DFT results

Within r2SCAN+U, the (0001) face of CrLaTeO$_6$ [P-31c, #163] (terminated by half a plane of La over 3 O) is found to have a Cr magnetic moment (topmost sites, within atomic spheres) of 2.38 μB. The (10-10) face of TlPdCe [P-62m, #189] (terminated by half a plane of TlPdCe over Tl) was studied in DFT (r2SCAN), where its Ce magnetic moment (topmost sites, within atomic spheres) equals 1.08 μB. The (100) surface of MnCoP [Pnma] (ending in Mn over Co) was studied in DFT (r2SCAN), where its Mn magnetic moment (topmost sites, within atomic spheres) equals 3.37 μB. Within DFT (r2SCAN), the (110) face of Cu$_2$YO$_4$ [C2/c, #15] (terminated by half a plane of Cu over YO) is found to have a Cu magnetic moment (topmost sites, within atomic spheres) of 0.29 μB. Within DFT (r2SCAN), the (101) face of PtNi$_4$ [I4/m, #87] (terminated by Ni over Ni and Pt) is found to have a Ni magnetic moment (topmost sites, within atomic spheres) of 1.02 μB and a Pt magnetic moment (topmost sites, within atomic spheres) of 0.34 μB. Within DFT (r2SCAN), the (10-1) face of Mo$_2$FeS$_4$ [C2/c, #15] (terminated by 2 S over S) is found to have a Fe magnetic moment (topmost sites, within atomic spheres) of 3.22 μB. The (001) face of CoBaF$_5$ [P2$_1$2$_1$2$_1$, #19] (terminated by 2 F over BaF) was studied in r2SCAN+U, where its Co magnetic moment (topmost sites, within atomic spheres) equals 3.09 μB. The (110) surface of AgPtTeO6 [C2/c] (ending in PtO (out of PtTeO2) over half a plane of O, half a plane of O, TeO (out of PtTeO2) and O) was studied in DFT (r2SCAN), where its Ag magnetic moment (topmost sites, within atomic spheres) equals 0.30 μB. The (0001) face of CrTiC$_2$ [P6$_3$/mmc, #194] (terminated by half a plane of Ti over C) was studied in DFT (r2SCAN), where its Cr magnetic moment (topmost sites, within atomic spheres) equals 0.46 μB. The (001) face of Eu$_2$Ge [Pnma, #62] (terminated by Eu over Ge) was studied in DFT (r2SCAN), where its Eu magnetic moment (topmost sites, within atomic spheres) equals 6.87 μB. Within r2SCAN+U, the (001) face of WNiLaNaO$_6$ [P2$_1$/m, #11] (terminated by half a plane of Na$_2$O$_2$ over WO$_2$) is found to have a Ni magnetic moment (topmost sites, within atomic spheres) of 1.65 μB. The (100) face of Ni$_5$Co [P4/mmm, #123] (terminated by half a plane of CoNi$_2$ over 3 Ni) was studied in DFT (r2SCAN), where its Ni magnetic moment (topmost sites, within atomic spheres) equals 0.83 μB and its Co magnetic moment (topmost sites, within atomic spheres) equals 2.06 μB. Within r2SCAN+U, the (001) surface of CuNiF4 [P21/c] (ending in F over F and CuNi) is found to have a Ni magnetic moment (topmost sites, within atomic spheres) of 1.70 μB and a Cu magnetic moment (topmost sites, within atomic spheres) of 0.75 μB. The (0001) surface of Sr2La2CoW2O12 [R-3m] (ending in Sr over 3 O) was studied in r2SCAN+U, where its Co magnetic moment (topmost sites, within atomic spheres) equals 2.59 μB. Within r2SCAN+U, the (110) surface of LaMoO4 [C2/c] (ending in La over O) is found to have a Mo magnetic moment (topmost sites, within atomic spheres) of 0.45 μB. The (001) surface of Eu2PdH4 [Pnma] (ending in EuPdH over H) was studied in DFT (r2SCAN), where its Eu magnetic moment (topmost sites, within atomic spheres) equals 6.80 μB. Within DFT (r2SCAN), the (100) face of RhCr$_3$ [Pm-3n, #223] (terminated by half a plane of Cr over Cr$_2$Rh) is found to have a Cr magnetic moment (topmost sites, within atomic spheres) of 3.42 μB. The (100) face of Ga$_4$V$_2$Sc [I4/mmm, #139] (terminated by 2 Ga over ScV$_2$) was studied in DFT (r2SCAN), where its V magnetic moment (topmost sites, within atomic spheres) equals 1.79 μB. Within DFT (r2SCAN), the (101) surface of Ba2MnZn2As2O2 [I4/mmm] (ending in half a plane of MnO over As) is found to have a Mn magnetic moment (topmost sites, within atomic spheres) of 4.02 μB. The (001) face of RuCaO$_4$ [Pbcn, #60] (terminated by O over O and CaRu) was studied in DFT (r2SCAN), where its Ru magnetic moment (topmost sites, within atomic spheres) equals 0.78 μB. Within DFT (r2SCAN), the (210) face of perovskite strontium molybdate(IV) [Pm-3m, #221] (terminated by half a plane of SrO over MoO$_2$) is found to have a Mo magnetic moment (topmost sites, within atomic spheres) of 0.38 μB. The (10-10) face of kagome SnCo (terminated by half a plane of SnCo over Sn) was studied in DFT (r2SCAN), where its Co magnetic moment (topmost sites, within atomic spheres) equals 1.29 μB. The (100) face of RhVAs [Pnma, #62] (terminated by V over Rh) was studied in DFT (r2SCAN), where its V magnetic moment (topmost sites, within atomic spheres) equals 1.95 μB. Within DFT (r2SCAN), the (001) face of SnVRh$_2$ [I4/mmm, #139] (terminated by half a plane of Rh over VSn) is found to have a V magnetic moment (topmost sites, within atomic spheres) of 1.14 μB.